Calculated properties

According to r2SCAN+rVV10, S2 Zr1 in P63mc, No. 186 ((0001)-plane biaxial strain: -1%) has a hole mass (harmonic mean over directions) of 0.798 m_e, an energy relative to the unstrained cell of 2.513 meV/atom and a mean in-plane stress, positive in tension of -1.707 GPa.